Computed values

Formula	Space group	System	Functional	Remark	Result
Cu	Fm-3m	B-C pair (interstitial B and interstitial C), 108-site supercell, 1.56 Å apart, sharing 2 host neighbours, B beside 6 Cu, C beside 6 Cu	DFT (r2SCAN)	-	relaxation volume change ΔV$_{rel}$ on pairing -0.3 Å^3; largest shift in position of any host atom 0.54 Å; q$_{Bader}$(B) 0.38 e; shortest B-Cu interatomic distance 1.97 Å; q$_{Bader}$(C) -1.43 e; shortest C-Cu interatomic distance 1.96 Å
amorphous In-Zn-O with In:Zn = 1:3	-	O atom (bonded to 1 In and 3 Zn; 3.80 Å from the defect) at interstitial H (charge -1; as H on metal; nearest metals Zn at 1.6 Å, Zn at 1.8 Å, In at 2.2 Å, Zn at 2.6 Å and Zn at 3.4 Å)	DFT (r2SCAN)	such values missed their lab check; a learned potential made the glass; usually not the lowest form at this charge; includes a lasting rearrangement of the glass	NQCC C_Q for ¹⁷O 4.15 MHz; asymmetry parameter η of the electric field gradient tensor 0.16
ZrO2	P42/nmc	Pd on Zr's site, with the pure elements as reservoirs	hybrid DFT (HSE06)	a hybrid suits this metal reservoir poorly; not checked against measurements	defect formation energy ΔH$_D$,q (q = -4, E$_F$ = E$_V$) 24.61 eV
polar orthorhombic Hf$_{0.5}$Zr$_{0.5}$O$_2$ (space group 29) with cation-site La at 6.25% and compensating O vacancies on 1.56% of the O sublattice	-	(111) thin film under +3% biaxial strain, one quasirandom Hf$_{15}$Zr$_{15}$La$_2$O$_{63}$ supercell	r2SCAN+rVV10	-	mean Born charge of lanthanum 4.26 e; mean Born charge of hafnium 5.24 e; mean Born charge of zirconium 5.28 e; mean Born charge of oxygen -2.64 e
AlCl3 adsorbed on bare Co(0001)	-	coverage 1.19 per nm², intact	rev-vdW-DF2	at best metastable, as a reacted form is lower in r2SCAN+rVV10	shortest Al_ads–Co_surf bond distance 2.27 Å
borosilicate glass with four B to 15 Si (modelled as Si30B8O72)	-	reaction B-O + HF → B-F + H-O of one molecule with one B-O bond, at one 1.36 Å bond picked as typical, with the attacked B bonded to 3 O, and the leaving O to 1 B and 1 Si at an angle of 143° to the bond	r2SCAN+rVV10	this method missed its lab check on reaction energies; the glass is a bond-switching model	ΔG of reaction at 25 °C, 1 bar per gas 0.13 eV; ΔG of reaction at 400 °C, 1 bar per gas 0.66 eV; ΔG of reaction at 900 °C, 1 bar per gas 1.33 eV
clean Ge(001)-2×1	-	reaction SiH4(g) → SiH3* + H* (dissociative adsorption) at neighbouring atoms of two dimers in one row (bare Ge and bare Ge), 2.56 nm² cell	RPBE//r2SCAN+rVV10	not checked against measurements	reactant adsorption energy (negative if bound) 0.22 eV; E(product) − E(separated reactants) -0.64 eV
porous low-k organosilicate glass (SiCOH) with two methyl groups per three Si atoms (simulated as Si$_{27}$C$_{18}$O$_{45}$H$_{54}$)	-	one triplet O2 molecule, diffusion bottleneck in a single cell, its center 2.79 Å from the closest atom of the guest-free glass, closest contact d(O–H) = 2.81 Å	r2SCAN+rVV10	the glass is a bond-switching model; the search can miss sites where the gas takes an electron or reacts; the top is approximate, as no saddle converged	site-to-site jump distance across the barrier 3.0 Å; maximum net displacement of a glass atom in the jump over the barrier 0.1 Å; single-hop migration barrier from the shallower site (coarser settings) 0.01 eV; diffusion barrier of that individual hop from its more stable site, with coarser settings 0.02 eV
α-cristobalite SiO$_2$(101) surface with 4.9 single silanols/nm²	-	etch step (*O)3SiBr + HCl(g) → (*O)2SiBrCl + *OH (HCl breaking the Si-O back bond), 1.63 nm² surface cell	HSE06-D3(BJ)//r2SCAN+rVV10 with a CCSD(T) cluster correction	not checked against measurements	E$_{ads}$ of the reactant (negative if bound) -0.34 eV; energy change on forming the product from the separated reactants 1.05 eV
V_OH defect (one H inside an O vacancy) in a-In-Ga-Zn-O with In:Ga:Zn = 3:1:1	-	avg. over sites	HISS + transition-state theory with r2SCAN prefactors	a learned potential made the glass; not checked against measurements; in r2SCAN it would probably ionise first at some sites	common logarithm of the jump frequency in s⁻¹ for the lowest-barrier H migration step among metal cations, charge state +1, at 100 °C -6.6; common logarithm of the jump frequency in s⁻¹ for the lowest-barrier H migration step among metal cations, charge state +1, at 250 °C -0.9; common logarithm of the jump frequency in s⁻¹ for the lowest-barrier H migration step among metal cations, charge state +1, at 400 °C 2.3
NH$_2$_ad → NH_ad + H_ad on TiSi$_2$(021) (C49 phase, Si termination, axes b > c > a)	-	-	optB88-vdW//rev-vdW-DF2	not checked against measurements	Δ$_r$E for separately adsorbed species 0.06 eV
intermediate of the gas-phase ligand exchange Ru(EtCp)2 + AlCl3 → Ru(EtCp)Cl + Al(EtCp)Cl2	-	singlet state, after bond formation but before bond cleavage	r2SCAN-D4//ωB97X-D3(BJ)	not checked against measurements	298 K enthalpy referenced to the isolated reactants 28.4 kJ/mol